* HfZr2Ga3Al6 in Fmmm: DFT (LDA) (remark: doubtful: it includes the strain energy of another functional's geometry) mixing enthalpy with respect to I4/mmm HfGaAl2 and I4/mmm ZrGaAl2 0.168 meV per atom